Computed values

r2SCAN gives AgNa2KO2 (I4mm) an elastic stiffness coefficient c13 of 35.67 GPa, an elastic stiffness coefficient c33 of 69.36 GPa, an elastic stiffness coefficient c44 of 0.84 GPa and a Poisson's ratio ν_H in the Hill approximation of 0.413. PBEsol predicts that InCdScO4 (R3m) has an elastic stiffness coefficient c13 of 96.50 GPa, an elastic stiffness coefficient c33 of 234.3 GPa, an elastic stiffness coefficient c44 of 25.86 GPa, a Poisson's ratio ν_H in the Hill approximation of 0.386, a polycrystalline P-wave velocity of 5.783 km/s and a transverse wave speed c_T in a polycrystalline solid of 2.494 km/s. LDA gives In2CN (R-3m) an elastic stiffness coefficient c13 of 95.81 GPa, an elastic stiffness coefficient c33 of 271.5 GPa, an elastic stiffness coefficient c44 of 77.83 GPa, a Poisson's ratio ν_H in the Hill approximation of 0.280, a polycrystalline P-wave velocity of 5.687 km/s and a transverse wave speed c_T in a polycrystalline solid of 3.146 km/s. LDA predicts that Al3P2As (P3m1) has an elastic stiffness coefficient c13 of 45.84 GPa, an elastic stiffness coefficient c33 of 163.8 GPa, an elastic stiffness coefficient c44 of 39.70 GPa, a Poisson's ratio ν_H in the Hill approximation of 0.275, a hardness (Vickers, empirical estimate) of 6.815 GPa and a polycrystalline P-wave velocity of 7.087 km/s. PBEsol gives HfGeN2 (P4/mmm) an elastic stiffness coefficient c13 of 110.3 GPa, an elastic stiffness coefficient c33 of 388.3 GPa, an elastic stiffness coefficient c44 of 46.91 GPa, a Poisson's ratio ν_H in the Hill approximation of 0.321, a polycrystalline P-wave velocity of 5.614 km/s and a transverse wave speed c_T in a polycrystalline solid of 2.882 km/s. PBE+D3(BJ) gives GaInSe2 (P6_3mc) an elastic stiffness coefficient c13 of 10.42 GPa, an elastic stiffness coefficient c33 of 61.67 GPa and an elastic stiffness coefficient c44 of 10.02 GPa. PBE predicts that InScN2 (P-4m2) has an elastic stiffness coefficient c13 of 111.0 GPa, an elastic stiffness coefficient c33 of 158.6 GPa, an elastic stiffness coefficient c44 of 61.58 GPa, a Poisson's ratio ν_H in the Hill approximation of 0.345, a polycrystalline P-wave velocity of 6.117 km/s and a transverse wave speed c_T in a polycrystalline solid of 2.976 km/s. LDA predicts that Sc2Ge2S5 (P-3m1) has an elastic stiffness coefficient c13 of 25.91 GPa, an elastic stiffness coefficient c33 of 75.82 GPa and an elastic stiffness coefficient c44 of 19.34 GPa. PBE predicts that In3ScAl2N6 (P31m) has an elastic stiffness coefficient c13 of 90.12 GPa, an elastic stiffness coefficient c33 of 256.4 GPa, an elastic stiffness coefficient c44 of 58.46 GPa, a Poisson's ratio ν_H in the Hill approximation of 0.307, a polycrystalline P-wave velocity of 6.627 km/s and a transverse wave speed c_T in a polycrystalline solid of 3.498 km/s. PBEsol+D3(BJ) predicts that Na2HCl (R-3m) has an elastic stiffness coefficient c13 of 16.06 GPa, an elastic stiffness coefficient c33 of 50.31 GPa, an elastic stiffness coefficient c44 of 20.31 GPa, a Poisson's ratio ν_H in the Hill approximation of 0.241, a polycrystalline P-wave velocity of 4.960 km/s and a transverse wave speed c_T in a polycrystalline solid of 2.898 km/s. LDA predicts that YSiGeNbS8 (I-4m2) has an elastic stiffness coefficient c13 of 59.57 GPa, an elastic stiffness coefficient c33 of 220.4 GPa, an elastic stiffness coefficient c44 of 35.84 GPa, a Poisson's ratio ν_H in the Hill approximation of 0.323, a polycrystalline P-wave velocity of 6.189 km/s and a transverse wave speed c_T in a polycrystalline solid of 3.167 km/s. LDA gives chalcopyrite MgSiAs2 (I-42d) an elastic stiffness coefficient c13 of 55.79 GPa, an elastic stiffness coefficient c33 of 71.68 GPa, an elastic stiffness coefficient c44 of 42.94 GPa, a Poisson's ratio ν_H in the Hill approximation of 0.312, a polycrystalline P-wave velocity of 5.307 km/s and a transverse wave speed c_T in a polycrystalline solid of 2.775 km/s. WC gives GaAlB2As4 (P-42m) an elastic stiffness coefficient c13 of 63.55 GPa, an elastic stiffness coefficient c33 of 185.8 GPa, an elastic stiffness coefficient c44 of 75.12 GPa, a Poisson's ratio ν_H in the Hill approximation of 0.232, a hardness (Vickers, empirical estimate) of 9.507 GPa and a polycrystalline P-wave velocity of 6.121 km/s. PBEsol predicts that ZrHfN2 (P4/mmm) has an elastic stiffness coefficient c13 of 104.6 GPa, an elastic stiffness coefficient c33 of 626.0 GPa, an elastic stiffness coefficient c44 of 123.6 GPa, a Poisson's ratio ν_H in the Hill approximation of 0.249, a polycrystalline P-wave velocity of 6.876 km/s and a transverse wave speed c_T in a polycrystalline solid of 3.973 km/s. LDA predicts that CuAgBr2 (P3m1) has an elastic stiffness coefficient c13 of 47.97 GPa, an elastic stiffness coefficient c33 of 88.76 GPa and an elastic stiffness coefficient c44 of 5.94 GPa. PBE gives CrNbCN (P3m1) an elastic stiffness coefficient c13 of 159.3 GPa, an elastic stiffness coefficient c33 of 763.4 GPa, an elastic stiffness coefficient c44 of 213.8 GPa, a Poisson's ratio ν_H in the Hill approximation of 0.235, a polycrystalline P-wave velocity of 8.978 km/s and a transverse wave speed c_T in a polycrystalline solid of 5.281 km/s. PBEsol predicts that PbHgSSe (P4/mmm) has an elastic stiffness coefficient c13 of 36.46 GPa, an elastic stiffness coefficient c33 of 137.8 GPa, an elastic stiffness coefficient c44 of 16.18 GPa, a Poisson's ratio ν_H in the Hill approximation of 0.332, a polycrystalline P-wave velocity of 3.233 km/s and a transverse wave speed c_T in a polycrystalline solid of 1.621 km/s. PBE+D3(BJ) gives In4Se3S (P3m1) an elastic stiffness coefficient c13 of 11.86 GPa, an elastic stiffness coefficient c33 of 37.64 GPa and an elastic stiffness coefficient c44 of 7.52 GPa. PBEsol predicts that CaPbF4 (R-3m) has an elastic stiffness coefficient c13 of 64.16 GPa, an elastic stiffness coefficient c33 of 121.6 GPa, an elastic stiffness coefficient c44 of 36.55 GPa, a Poisson's ratio ν_H in the Hill approximation of 0.342, a polycrystalline P-wave velocity of 4.472 km/s and a transverse wave speed c_T in a polycrystalline solid of 2.189 km/s. optB88-vdW gives TiAsCl (P3m1) an elastic stiffness coefficient c13 of 10.68 GPa, an elastic stiffness coefficient c33 of 38.48 GPa and an elastic stiffness coefficient c44 of 8.95 GPa. PBE gives HgMgS2 (P4/mmm) an elastic stiffness coefficient c13 of 56.82 GPa, an elastic stiffness coefficient c33 of 98.44 GPa and an elastic stiffness coefficient c44 of 30.45 GPa. PBE predicts that KBiO2 (R-3m) has an elastic stiffness coefficient c13 of 37.05 GPa, an elastic stiffness coefficient c33 of 103.9 GPa, an elastic stiffness coefficient c44 of 30.25 GPa, a Poisson's ratio ν_H in the Hill approximation of 0.267, a polycrystalline P-wave velocity of 4.256 km/s and a transverse wave speed c_T in a polycrystalline solid of 2.400 km/s. PBE gives TaRuCu2 (P4/mmm) an elastic stiffness coefficient c13 of 158.7 GPa, an elastic stiffness coefficient c33 of 236.9 GPa, an elastic stiffness coefficient c44 of 108.2 GPa, an intraband plasma frequency ω_p (isotropic average) of 4.417 eV, an unscreened plasma energy in the basal plane of 4.845 eV and a c-axis unscreened plasma energy of 3.403 eV. PBEsol predicts that Al2NiNb (I-4m2) has an elastic stiffness coefficient c13 of 116.3 GPa, an elastic stiffness coefficient c33 of 200.4 GPa, an elastic stiffness coefficient c44 of 50.90 GPa and a Poisson's ratio ν_H in the Hill approximation of 0.355. PBEsol gives AlInSc2N4 (P3m1) an elastic stiffness coefficient c13 of 122.0 GPa, an elastic stiffness coefficient c33 of 154.9 GPa and an elastic stiffness coefficient c44 of 57.94 GPa. PBEsol gives LaNaTe2 (R-3m) an elastic stiffness coefficient c13 of 19.20 GPa, an elastic stiffness coefficient c33 of 35.85 GPa, an elastic stiffness coefficient c44 of 16.11 GPa, a Poisson's ratio ν_H in the Hill approximation of 0.266, a polycrystalline P-wave velocity of 3.125 km/s and a transverse wave speed c_T in a polycrystalline solid of 1.765 km/s. optB88-vdW predicts that TaVC2 (P4/mmm) (on the lattice of TaNbC2) has an elastic stiffness coefficient c13 of 91.40 GPa, an elastic stiffness coefficient c33 of 410.5 GPa, an elastic stiffness coefficient c44 of 155.1 GPa, a Poisson's ratio ν_H in the Hill approximation of 0.186, a polycrystalline P-wave velocity of 6.633 km/s and a transverse wave speed c_T in a polycrystalline solid of 4.120 km/s. As measured, Cd (P63/mmc) has a Poisson's ratio of 0.3 (293 K, isotropic solid). r2SCAN gives Cd (I4/mmm) an elastic stiffness coefficient c13 of 41.29 GPa, an elastic stiffness coefficient c33 of 141.2 GPa, an elastic stiffness coefficient c44 of 28.81 GPa and a Poisson's ratio ν_H in the Hill approximation of 0.397. PBEsol gives TaTiSi2 (P4/mmm) an elastic stiffness coefficient c13 of 44.55 GPa, an elastic stiffness coefficient c33 of 357.8 GPa, an elastic stiffness coefficient c44 of 17.28 GPa, a Poisson's ratio ν_H in the Hill approximation of 0.349, a polycrystalline P-wave velocity of 5.430 km/s and a transverse wave speed c_T in a polycrystalline solid of 2.617 km/s. PBEsol gives ScLiO2 (P4_12_12) an elastic stiffness coefficient c13 of 58.70 GPa, an elastic stiffness coefficient c33 of 123.6 GPa, an elastic stiffness coefficient c44 of 30.10 GPa and a Poisson's ratio ν_H in the Hill approximation of 0.372. PBEsol predicts that AlB2-type NbB2 has an elastic stiffness coefficient c13 of 193.1 GPa, an elastic stiffness coefficient c33 of 472.7 GPa, an elastic stiffness coefficient c44 of 237.6 GPa, an intraband plasma frequency ω_p (isotropic average) of 8.519 eV, an unscreened plasma energy in the basal plane of 8.368 eV and a c-axis unscreened plasma energy of 8.813 eV. Experiment gives Sn (I41/amd) a Poisson's ratio of 0.33 (293 K, annealed), a longitudinal speed of sound of 3400 m/s (298 K, approximate typical value) and a transverse speed of sound of 1670 m/s, or 1.67 km/s (298 K, rolled). revPBE predicts that bct Sn (I4/mmm) has an elastic stiffness coefficient c13 of 40.61 GPa, an elastic stiffness coefficient c33 of 59.46 GPa, an elastic stiffness coefficient c44 of 11.53 GPa, a Poisson's ratio ν_H in the Hill approximation of 0.393, a polycrystalline P-wave velocity of 2.917 km/s and a transverse wave speed c_T in a polycrystalline solid of 1.227 km/s.